When Al₇MgAg₉Se₁₆ (P-43n) is calculated with r²SCAN+rVV10, the E_f is -0.63 eV atom⁻¹.

We ran r²SCAN+rVV10 on the (1-10) surface of LiAlGe6 (P-1) and found that its surface energy γ is 1.13 J/m2.

When MoWV₄Sn₂Sr₂O₂₂ (P1) is calculated with r²SCAN, the theoretical Eg^dir is 3.04 eV.

We ran r²SCAN on Ag2CdGeTe4 (I-4) and found that its average volume per atom is 32.3 Å³ per atom.

We ran r²SCAN, with independent particles on Fe₂MoB₂ (P4/mbm) (gap: HSE06) and found that its thickness for OD 3 at 193 nm is 49 nm, its film refractive index at 193 nm is 1.93 and its film k at 193 nm is 2.17.

When Ga₂Zn₂La (I4/mmm) is calculated with r²SCAN, the shear modulus G is 53 GPa and the modulus of elasticity is 130 GPa.

When the (20-23) face of NiAs-type MnSe (P6₃/mmc) is calculated with r²SCAN, the surface energy γ is 0.57 J/m2.

We ran Boltzmann equation in PET-MAD, on a structure that the potential relaxed and DFT didn't on TiPt₂O₆ (P4₂/mnm) (temperature: 300, grain: 50) and found that its κl,avg (grain size 50 nm, 300 K, MLIP-BTE) is 11.61 W/m-K.

We ran phonons alone in r²SCAN, at 300 K on TcSi (P-6m2) (spin-orbit: if heavy) and found that its intrinsic (phonon-limited) resistivity ρ at 300 K is 16.49 μΩ-cm and its conduction-electron mean free path at 300 K calculated with r2SCAN plus any correction for spin-orbit interaction is 8.5 nm.

We ran DD-r²SCANH with spin-orbit coupling on In₂Cs₂O₃ (R32) and found that its theoretical bandgap is 3.08 eV.

We ran r²SCAN+rVV10 on GaBiGe₂Te₆ (R3) (temperature: 300) and found that its c-axis phonon thermal conductivity κph at T = 300 K (Boltzmann transport equation, r²SCAN meta-GGA) is 0.53 W/m-K.

When Fe₇O₁₂ (R3) is calculated with r²SCAN, the E_f is -1.49 eV atom⁻¹.

When TcTa₃ (P4/mmm) is calculated with r²SCAN, the total magnetic moment per atom is 0.00 Bohr magnetons per atom.

When Y₇LaO₁₂ (C2/c) is calculated with HSE, the HSE06 BTE lattice thermal conductivity κL in the best-conducting direction at 300 K is 7.90 W/m-K.

We ran r²SCAN+rVV10 on the (001) face of W₄Sc₃CoY₄O₂₄ (Cc) (treated as non-magnetic) and found that its surface energy γ is 1.53 J/m2.

When HfB₂O₅ (P2₁) (temperature: 300) is calculated with Boltzmann equation in the hybrid HSE06, the average lattice thermal conductivity at 300 K from the Boltzmann transport equation (HSE06) is 14.70 W/m-K, the phonon thermal conductivity κph at 300 K in the direction of poorest heat conduction, calculated with HSE06 is 10.0 W/m-K, the highest-to-lowest directional ratio of lattice thermal conductivity κl at 300 K obtained by solving the BTE with HSE06 is 1.74, the average fractional linewidth Γ/ω at T = 300 K from the HSE06 phonon BTE is 0.94 % and the wave-like tunneling fraction of κL at 300 K from the Boltzmann transport equation with HSE06 is 1.86 %.